Ru_C in carbon (space group Fd-3m, #227) (charge +1, spin 1/2, about D2d symmetry, nucleus: C with 4 C at 1.52 to 1.56 Å, 2.57 Å from the atom with the most spin, mean of 4 alike) was studied in r2SCAN on HSE06 geometries (remark: not a gapped ground state in this method), where its Voronoi spin population of the atom equals 0.019 electrons.